First-principles data

compound & system & functional & remark & oxygen-17 quadrupolar coupling C_Q [MHz] \\
\hline
InGaZnO4 (amorphous) & O atom (bonded to 2 In and 1 Ga; 3.16 Å from the defect) at an O vacancy (charge +2; the missing O was bonded to 2 In, 1 Ga and 1 Zn; nearest metals In at 2.3 Å, In at 2.3 Å, Zn at 2.5 Å, Ga at 2.9 Å and Ga at 3.2 Å) & HSE06 on r2SCAN geometries & such values missed their lab check; a learned potential made the glass & 5.41 \\